Simulation summary

* amorphous Al<sub>3</sub>O<sub>3</sub>N network, reaction Al-O + HBr → Al-Br + H-O of one molecule with one Al-O bond, at one 1.84 Å bond picked as typical, with the attacked Al bonded to 4 O and 1 N, and the leaving O to 3 Al at angles of 95° and 122° to the bond, before the molecule comes: r2SCAN+rVV10 (remark: a learned potential made the glass) Bader charge of the attacked Al 2.49 e, Bader charge of the leaving O -1.67 e